{"formula": "interstitial H near the Ge(001)/HfO2 interface", "case": "0.4 Å into the Ge from interface 2, the lower (001) face of Ge against HfO2, bonded to 1 O at charge +1, bonded to 1 O at charge -1, Fermi level at the VBM of Ge, against H2 molecules", "xc": "r2SCAN", "remark": "one site in one model; includes a wider rearrangement of the stack; the H stays a proton, with its electrons on the stack's own atoms; its depth differs with its charge; not checked against measurements", "defect formation energy E_f for q = -1 [eV]": 0.72}
{"formula": "near-interfacial H_i defect in an a-HfO2/a-In2O3 stack", "case": "3.4 Å inside a-HfO2 from interface 1, coordinated by 1 O (q = +1) or 2 Hf (q = -1), E_F = E_V of a-In2O3, H2 molecule reference", "xc": "r2SCAN", "remark": "one site in one model; not converged with the cell's size; its depth differs with its charge; not checked against measurements", "defect formation energy E_f for q = -1 [eV]": 3.12}
{"formula": "O_i near the SiO2/4H-SiC interface on the polar c-plane faces", "case": "3.9 Å into the amorphous SiO2 from interface 2, the C face, (000-1), of 4H-SiC against SiO2, bonded to 2 Si at charge 0, bonded to 2 Si at charge -2, Fermi level at the VBM of 4H-SiC, against O2 molecules", "xc": "r2SCAN", "remark": "one site in one model; its rebonding leaves an atom further out short of a bond; the defect moves or rebonds away from this site; not checked against measurements", "defect formation energy E_f for q = 0 [eV]": 1.41, "defect formation energy E_f for q = -1 [eV]": 1.38}
{"formula": "interstitial H near the Si(110)/SiO2 interface", "case": "0.3 Å inside the Si at interface 1, bonds to 1 Si in the +1 charge state and to 1 Si in the -1 charge state, Fermi level at Si VBM, against molecular H2", "xc": "HSE06", "remark": "one site in one model; not checked against measurements", "defect formation energy E_f for q = +1 [eV]": 0.20, "defect formation energy E_f for q = -1 [eV]": 2.07}
{"formula": "substitutional hydrogen on an oxygen site, H_O, in amorphous indium silicon zinc oxide (In:Si:Zn = 3:1:2)", "case": "mean across sites, E_F at CBM, reservoirs ½O2 and ½H2", "xc": "DD-PBE0", "remark": "a learned potential made the glass; not checked against measurements", "E^f (q = +1) [eV]": 3.40}
{"formula": "O adatom on Ru(0001) with a preadsorbed methylcyclopentadienyl coverage of 1.9 nm⁻²", "case": "A = 1.59 nm²", "xc": "rev-vdW-DF2", "remark": "this method missed its lab check on clean surfaces", "formation energy referenced to gas-phase H2O and H2 [eV]": -0.60}
{"formula": "AlI4 adsorbed on the Al/Cu-terminated (001) surface of η2-CuAl, indexed with b < c < a", "xc": "rev-vdW-DF2", "remark": "this method missed its lab check; some starts fell apart, so it may be short-lived", "formation energy (reference species: Al(s), HI(g), H2(g)) [eV]": -7.04}
{"formula": "SiH3SiHSiH3 adsorbed on Ni/Si-terminated NiSi(111) precovered with 1.7 CH2CHCH2 per nm²", "case": "1.16 nm² cell", "xc": "RPBE//rev-vdW-DF2", "remark": "the same calculation in rev-vdW-DF2 missed its lab check on clean surfaces", "formation energy referenced to gas-phase SiH4 and H2 [eV]": -0.17, "weakening of adsorption relative to the clean surface (positive if weaker) [eV]": 0.13}
{"formula": "AlH3F adsorbed on the ZrAl3(110) surface, D0₂₃ structure, Al-terminated", "xc": "optB88-vdW//rev-vdW-DF2", "remark": "the same calculation in rev-vdW-DF2 missed its lab check", "formation energy (reference species: Al(s), HF(g), H2(g)) [eV]": -2.69}
{"formula": "interstitial O near the interface of Al2O3 on cation-terminated In0.5Ga0.5As(001)", "case": "0.7 Å into the In0.5Ga0.5As from interface 2, the lower cation-terminated (001) face of In0.5Ga0.5As against Al2O3, bonded to 1 As + 1 In at charge +2, bonded to 1 Al + 1 Ga + 1 In at charge -2, Fermi level at the VBM of In0.5Ga0.5As, against O2 molecules", "xc": "r2SCAN", "remark": "one site in one model; not checked against measurements", "defect formation energy E_f for q = +1 [eV]": -0.76, "defect formation energy E_f for q = 0 [eV]": -1.32}
{"formula": "Al(N(CH3)2)Cp adsorbed on Al/Cu-terminated θ-CuAl2(101)", "xc": "RPBE//rev-vdW-DF2", "remark": "the same calculation in rev-vdW-DF2 missed its lab check", "formation energy relative to Al(s), CH4(g), NH3(g) and H2(g) [eV]": 8.17}
{"formula": "Ga_Al centre near the interface of Al2O3-capped Al0.25Ga0.75N(0001)", "case": "1.2 Å into the amorphous Al2O3 from interface 2, the N face, (000-1), of Al0.25Ga0.75N against Al2O3, at a site bonded to 1 N + 4 O, Fermi level at the VBM of Al0.25Ga0.75N, against α-Ga and fcc Al", "xc": "HISS", "remark": "one site in one model; a hybrid's energy for a metal is a doubtful reference; not checked against measurements", "defect formation energy E_f for q = +1 [eV]": 1.97, "defect formation energy E_f for q = 0 [eV]": 2.78}